We ran r²SCAN with spin–orbit coupling on conduction electrons in Au$_{2}$BaSiS$_{4}$ (I222) and found that its highest power factor over relaxation time (with a coefficient of at least 100 microvolt per K, 600 K) is 6.7 ×10¹⁰ W/(m K² s) and its highest power factor over relaxation time (with a coefficient of at least 100 microvolt per K, 900 K) is 14 ×10¹⁰ W/(m K² s).

When mobile holes (h⁺) in Sn$_{3}$TiO$_{8}$ (Immm) is calculated with r²SCAN with spin–orbit coupling, the highest power factor over relaxation time (300 K) is 5.1 ×10¹⁰ W/(m K² s), the highest power factor over relaxation time (600 K) is 14 ×10¹⁰ W/(m K² s) and the highest power factor over relaxation time (900 K) is 24 ×10¹⁰ W/(m K² s).

We ran r²SCAN with spin–orbit coupling on conduction electrons in HgAg$_{2}$SiO$_{4}$ (Fmm2) (remark: The undoped crystal's own electrons and holes change the coefficient by 10 μV/K or more up to 10¹⁹ per cm³ at 300 K, up to 10¹⁹ at 600 K and up to 10²⁰ at 900 K, and the second set's often at heavier doping and lower temperature too. Those values hang on the gap, and on giving electrons and holes the same relaxation time. r2SCAN usually makes a gap too narrow. HSE06 gives these bands a gap of 1.09 eV) and found that its highest power factor over relaxation time (300 K) is 2.1 ×10¹⁰ W/(m K² s), its highest power factor over relaxation time (600 K) is 5.8 ×10¹⁰ W/(m K² s) and its highest power factor over relaxation time (900 K) is 11 ×10¹⁰ W/(m K² s).

We ran HSE06 with spin–orbit coupling on holes in InTe (R3m) and found that its highest power factor over relaxation time (300 K) is 3.2 ×10¹⁰ W/(m K² s), its highest power factor over relaxation time (600 K) is 8.5 ×10¹⁰ W/(m K² s) and its highest power factor over relaxation time (900 K) is 15 ×10¹⁰ W/(m K² s).

We ran r²SCAN with spin–orbit coupling on mobile holes (h⁺) in Cs$_{2}$N$_{3}$Br (P4/mbm) and found that its highest power factor over relaxation time (300 K) is 6.7 ×10¹⁰ W/(m K² s), its highest power factor over relaxation time (600 K) is 11 ×10¹⁰ W/(m K² s) and its highest power factor over relaxation time (900 K) is 12 ×10¹⁰ W/(m K² s).

When holes in BaCaO2 (Pnma) is calculated with r²SCAN with spin–orbit coupling, the highest power factor over relaxation time (300 K) is 8.5 ×10¹⁰ W/(m K² s), the highest power factor over relaxation time (600 K) is 21 ×10¹⁰ W/(m K² s) and the highest power factor over relaxation time (900 K) is 28 ×10¹⁰ W/(m K² s).

When electrons in SbO(AsO4) (C2/c) is calculated with r²SCAN with spin–orbit coupling, the highest power factor over relaxation time (300 K) is 2.7 ×10¹⁰ W/(m K² s), the highest power factor over relaxation time (600 K) is 7.5 ×10¹⁰ W/(m K² s) and the highest power factor over relaxation time (900 K) is 13 ×10¹⁰ W/(m K² s).

We ran HSE06 with spin–orbit coupling on conduction electrons in ZrInCuSe$_{3}$ (Cmcm) and found that its highest power factor over relaxation time (300 K) is 21 ×10¹⁰ W/(m K² s), its highest power factor over relaxation time (600 K) is 39 ×10¹⁰ W/(m K² s) and its highest power factor over relaxation time (900 K) is 54 ×10¹⁰ W/(m K² s).

When conduction electrons in PtCuBiS$_{3}$ (P2$_{1}$2$_{1}$2$_{1}$) is calculated with HSE06 with spin–orbit coupling, the highest power factor over relaxation time (with a coefficient of at least 100 microvolt per K, 300 K) is 3.8 ×10¹⁰ W/(m K² s).

When holes in Sr2ScNbO6 (P21/c) is calculated with r²SCAN with spin–orbit coupling, the highest power factor over relaxation time (300 K) is 31 ×10¹⁰ W/(m K² s), the highest power factor over relaxation time (600 K) is 48 ×10¹⁰ W/(m K² s) and the highest power factor over relaxation time (900 K) is 54 ×10¹⁰ W/(m K² s).

When mobile holes (h⁺) in SnGa$_{2}$MgN$_{4}$ (I$\bar{4}$2m) is calculated with r²SCAN with spin–orbit coupling, the highest power factor over relaxation time (300 K) is 24 ×10¹⁰ W/(m K² s), the highest power factor over relaxation time (600 K) is 62 ×10¹⁰ W/(m K² s) and the highest power factor over relaxation time (900 K) is 96 ×10¹⁰ W/(m K² s).

We ran HSE06 with spin–orbit coupling on mobile holes (h⁺) in SnScAgS$_{4}$ (Imma) and found that its highest power factor over relaxation time (with a coefficient of at least 100 microvolt per K, 300 K) is 12 ×10¹⁰ W/(m K² s).

When mobile holes (h⁺) in Pd$_{3}$Cs$_{2}$S$_{4}$ (Fmmm) is calculated with r²SCAN with spin–orbit coupling (remark: The undoped crystal's own electrons and holes change the coefficient by 10 μV/K or more up to 10¹⁸ per cm³ at 900 K, and the second set's often at heavier doping and lower temperature too. Those values hang on the gap, and on giving electrons and holes the same relaxation time. r2SCAN usually makes a gap too narrow. HSE06 gives these bands a gap of 2.35 eV), the highest power factor over relaxation time (300 K) is 7.4 ×10¹⁰ W/(m K² s), the highest power factor over relaxation time (600 K) is 10 ×10¹⁰ W/(m K² s) and the highest power factor over relaxation time (900 K) is 11 ×10¹⁰ W/(m K² s).

We ran HSE06 with spin–orbit coupling on holes in Cu2CrS4 (I-42m) and found that its highest power factor over relaxation time (300 K) is 12 ×10¹⁰ W/(m K² s), its highest power factor over relaxation time (600 K) is 31 ×10¹⁰ W/(m K² s) and its highest power factor over relaxation time (900 K) is 52 ×10¹⁰ W/(m K² s).

When electrons in Rb2CuVS4 (Fddd) is calculated with r²SCAN with spin–orbit coupling (remark: The undoped crystal's own electrons and holes change the coefficient by 10 μV/K or more up to 10¹⁸ per cm³ at 900 K, and the second set's often at heavier doping and lower temperature too. Those values hang on the gap, and on giving electrons and holes the same relaxation time. r2SCAN usually makes a gap too narrow. HSE06 gives these bands a gap of 2.32 eV), the highest power factor over relaxation time (300 K) is 9.4 ×10¹⁰ W/(m K² s), the highest power factor over relaxation time (600 K) is 16 ×10¹⁰ W/(m K² s) and the highest power factor over relaxation time (900 K) is 17 ×10¹⁰ W/(m K² s).

When conduction electrons in Ag$_{2}$SiSe$_{3}$ (Cmc2$_{1}$) is calculated with HSE06 with spin–orbit coupling, the highest power factor over relaxation time (300 K) is 1.7 ×10¹⁰ W/(m K² s), the highest power factor over relaxation time (600 K) is 4.6 ×10¹⁰ W/(m K² s) and the highest power factor over relaxation time (900 K) is 8.3 ×10¹⁰ W/(m K² s).